DFT results

Task: estimate the r2SCAN+rVV10 shifted to the HSE06 gap result for PtKH₂Cl₈ (P1̄, #2).
Answer: index of refraction at 589 nm 1.82

Task: estimate the r2SCAN shifted to the HSE06 gap + SOC result for OsPbBaO₆ (P312, #149).
Answer: index of refraction at 589 nm 1.63

Task: estimate the r2SCAN shifted to the HSE06 gap result for Tc₂ZnSr₆O₁₂ (C2/m, #12).
Answer: index of refraction at 589 nm 1.93

Task: estimate the r2SCAN shifted to the HSE06 gap result for Ag₂KF₄ (C2/c, #15).
Answer: index of refraction at 589 nm 0.59

Task: estimate the r2SCAN shifted to the HSE06 gap result for NpCr₃Na₄S₈ (R3̄m, #166).
Answer: index of refraction at 589 nm 1.90

Q: What does r2SCAN+rVV10 shifted to the HSE06 gap give for BiSbOS₂ (P4/nmm, #129)?
A: The index of refraction at 589 nm is 2.86.

Task: estimate the r2SCAN+rVV10 shifted to the HSE06 gap result for AgSe₂O₅ (C2/c, #15).
Answer: index of refraction at 589 nm 1.85

Task: estimate the r2SCAN+rVV10 shifted to the HSE06 gap result for O₂FeF₆ (P1̄, #2).
Answer: real part of the refractive index at 589 nm with the electric field 19° off the a axis 1.87, refractive index at 589 nm for light polarized at 28° to b 2.02 and n at 589 nm along the indicatrix axis 54° from the crystallographic c axis 2.49

Q: What does r2SCAN+rVV10 shifted to the HSE06 gap give for C₁₈H₁₀F₆ (P1̄, #2)?
A: The index of refraction at 589 nm is 2.77.

Task: estimate the r2SCAN+U shifted to the HSE06 gap result for Pu₂CoHgO₈ (Cmmm, #65).
Answer: index of refraction at 589 nm 2.78

Task: estimate the r2SCAN shifted to the HSE06 gap result for TaCa₃N₃ (Cmcm, #63).
Answer: index of refraction at 589 nm 2.13

Q: What does r2SCAN+rVV10 shifted to the HSE06 gap give for HgAsS₂Br (P2₁/m, #11)?
A: The index of refraction at 589 nm is 2.71.

Q: What does r2SCAN shifted to the HSE06 gap give for TiAlY₃S₇ (P6₃, #173)?
A: The index of refraction at 589 nm for light polarized perpendicular to the c-axis is 2.85 and the n (E ∥ c, λ = 589 nm) is 1.67.

Task: estimate the r2SCAN shifted to the HSE06 gap result for TaCa₄N₄ (P1̄, #2).
Answer: n at 589 nm along the indicatrix axis 9° from the crystallographic c axis 2.17, real part of the refractive index at 589 nm with the electric field 32° off the a axis 2.30 and refractive index at 589 nm for light polarized at 17° to b 2.38

Q: What does r2SCAN shifted to the HSE06 gap give for PtAgF₆ (C2/m, #12)?
A: The index of refraction at 589 nm is 0.90.